{"compound": "Ba2In3Bi4", "space_group": "Cmce", "method": "r2SCAN+rVV10", "energy of formation [eV/atom]": -0.56}